Calculated properties

[HISS] O vacancy with added N near the amorphous Al2O3/amorphous InGaZn4O7 interface, z = 0.4 Å into amorphous Al2O3, with z = 0 at interface 2 (remark: one site in one model; a nearby site is lower; a lower state of another sort isn't counted; includes a wider rearrangement of the stack; an unsure charge correction; a lower structure may be missing; not checked against measurements): ΔE of the passivation reaction with N2 molecules as reference, EF = midgap of a-InGaZn4O7 (ΔE < 0 exothermic) = 3.15 eV, energy change on passivation from NH3, evolving 3/2 H2, with the Fermi level at midgap of amorphous InGaZn4O7 (exothermic < 0) = 4.38 eV